According to HSE06 (partly with r2SCAN force constants) + T-matrix, Ru on Si's site in 3C-SiC in F-43m (neutral) (remark: not checked against measurements; from a small supercell, whose images affect the defect strongly) has a frequency of resonant phonon scattering of 4.5 THz. At the r2SCAN-D4//ωB97X-D3(BJ) level, the gas-phase dissociative electron attachment e⁻ + AsF3 → AsF2 + F⁻ (remark: not checked against measurements) shows a thermochemical threshold at 0 K of 1.67 eV. At the PBE0-D3(BJ)//ωB97X-D3(BJ) level, the gas-phase EI fragmentation NiI(NH2) + e⁻ → [Ni(NH2)]⁺ + I + 2e⁻ (remark: not checked against measurements) shows a thermochemical threshold at 0 K of 10.61 eV. At the ωB97M-V//ωB97X-D3(BJ) level, the gas-phase dissociation C2F3⁺ → CF2⁺ + CF (parent molecule: trifluorovinyl radical) (remark: not checked against measurements; a ground state's spin is unsure) shows a dissociation energy (T = 0 K) of 4.20 eV. At the B2GP-PLYP-D3(BJ)//ωB97X-D3(BJ) level, gaseous NiHF (name: fluorohydridonickel) (remark: not checked against measurements; not a one-electron transition, so may not be a spectrum's first strong band) shows a vertical IE of 11.75 eV. According to optB88-vdW//rev-vdW-DF2, the reaction Mo(CH2CHCH2)Cp(CO)2* → Mo(CH2CHCH2)(CO)2* + (Cp)* on Mo(110) precovered with 2.9 CH2CHCH2 per nm² (1.75 nm² cell) (remark: the same calculation in rev-vdW-DF2 missed its lab check on clean surfaces' barriers; the layer rearranges into a higher form than its reference, and a lower one may exist; the search may have missed a lower arrangement of the layer; a lower path may have been missed; only an estimate, as no saddle converged; DFT didn't follow the whole path) has an Ea,app (from the gas-phase reactant) of 0.54 eV. According to rev-vdW-DF2//r2SCAN+rVV10, the removal of one surface atom as RuBr3(g) on Ru(0001) + 5.3 Br/nm² (adsorbed on the bare surface) (0.76 nm² cell) (remark: not checked against measurements; an upper bound) has an E_rem, lowest value among the sites found, any ligands sourced from the surface of 10.03 eV. According to ωB97X-D3(BJ), gaseous Zn(OiPr)2 (name: diisopropoxozinc) has a Hirshfeld partial charge on zinc of 0.60 e and a Hirshfeld charge on each isopropoxo ligand of -0.30 e. According to r2SCAN on r2SCAN+rVV10 geometries, a surface Zr atom (bonded to 6 O, and to O of the adsorbate; 1.7 Å below the adsorbate-free surface's top heavy atom) beside intact adsorbed EtOH on hydroxylated monoclinic ZrO2(-111), with 4.5 bridging OH per nm² (coverage 0.75 per nm²) (remark: a bond of the surface opens) has a net Bader charge of the zirconium atom in the ground state of 2.65 e and a Bader atomic charge q(Zr) in the core-hole final state, hole charge counted of 2.70 e. According to HSE06-D3(BJ)//r2SCAN+rVV10, the reaction Ge2H6(g) → Ge2H5* + H* (dissociative adsorption) at the two atoms of one dimer (bare Si and bare Si) on otherwise Cl-covered Si(001)-2×1 (2.36 nm² cell) (remark: its k-points omit Γ, so the gap may be too wide) has a computed gap between the highest occupied and lowest unoccupied levels of the unreacted thin slab (surface states included) of 1.56 eV, a slab HOMO energy vs. vacuum before reaction of -6.32 eV, an E_LUMO of the slab vs. vacuum (before the step) of -4.76 eV, a computed transition-state bandgap of the thin slab with surface states included of 1.74 eV and a computed thin-slab band gap including surface states with the products adsorbed of 2.29 eV. At the optB88-vdW//rev-vdW-DF2 level, the reaction SiH2Cl2* → SiH2Cl* + Cl* on Si-terminated ZrSi2(021) (axes c < a < b) (remark: the same calculation in rev-vdW-DF2 missed its lab check; DFT didn't follow the whole path) shows an energy barrier for the surface reaction from the adsorbed initial state of 0.24 eV and an Ea,app (from the gas-phase reactant) of -0.27 eV. According to hybrid DFT (HSE06), substitutional ruthenium on the molybdenum site in molybdenite (molybdenum(IV) sulfide) in P63/mmc (remark: less sure for a partly filled d or f shell) has a (+1/0) CTL above the VBM of 0.32 eV and a (+1/0) CTL below the CBM of 1.13 eV.